Calculated properties

Compound & Symmetry & System & Method & Remark & Result \\
\hline
Si(100)-(2×1) with the dangling bond of each dimer atom saturated by H & - & band of the wag of CH2 bonded to C and N (mixed with the umbrella of CH3 bonded to C; 3 modes per cell) at the reacting site after the step Si-H* + Hf(NEtMe)4 → Si-Hf(NEtMe)3* + HNEtMe, slab model with a cell area of 1.2 nm² & rev-vdW-DF2 & the product may have lower forms & mean harmonic wavenumber weighted by IR intensity 1327 cm⁻¹ \\
alpha-quartz SiO2 & P3221 & interstitial Si, charge +2, C1 symmetry, local vibrational mode: the 3rd highest of 3 found about its light atoms, mostly of atoms other than the defect's Si, in a phonon gap & HSE06 at r²SCAN's lattice & its lab check passed, but had no case like this; further local modes may be missing & harm. freq. 938 cm⁻¹ \\
m-HfO2 & - & pair made of a substitutional N impurity at the O site and a substitutional Sr impurity at the Hf site, charge +2, at a 3-fold site of O, C1 symmetry, local vibrational mode: the highest of 2, mainly a stretch of O-N & HSE06 at r²SCAN's lattice & its lab check passed, but had no case like this & harmonic mode frequency ω (96-site supercell, Brillouin zone sampled at one point) 1197 cm⁻¹ \\
β-Si3N4(0001) with 6.0 NH2 and 6.0 NH per nm² & - & gain peak (mostly the rock of CH3 bonded to N) in the infrared difference spectrum (after less before, reacting groups only, field normal to the surface, 20 cm-1 line width) of the step N-H* + Hf(NMe2)4 → N-Hf(NMe2)3* + HNMe2, 1.5 nm² cell & r²SCAN+rVV10 & such values missed their lab check in r2SCAN+rVV10; the product may have lower forms & harm. freq. 1267 cm⁻¹ \\